r2SCAN+rVV10 predicts that Rh (001) on a wurtzite-structured BeO (10−10) substrate (remark: this method failed a lab check: a work of adhesion's change between two substrates) has an ideal work of separation of 1.05 J m⁻², a min(W_sep, 2γ_metal) of 1.05 J m⁻² and a contact angle θ of 131 °.
r2SCAN+rVV10 predicts that a film of hexagonal BN (0001) on rhombohedral RbNdSe2 (0001) has an ideal work of separation of 0.176 J m⁻², a shortest nearest-neighbor distance across the interface of 3.39 Å and an interface dipole potential step ΔV of 0.0803 eV.
r2SCAN+rVV10 predicts that a film of B1 CdO (100) on pyrochlore Gd2Ti2O7 (100) has an ideal work of separation of 0.817 J m⁻², a shortest nearest-neighbor distance across the interface of 1.92 Å and an interface dipole potential step ΔV of -0.925 eV.
r2SCAN+rVV10 with HSE06 band edges predicts that orthorhombic Ba2ZnAs2 (010) with a cubic Mg2Si (110) overlayer has a valence band offset of the film with respect to the substrate of 0.315 eV and a conduction band offset of the film with respect to the substrate of -0.264 eV.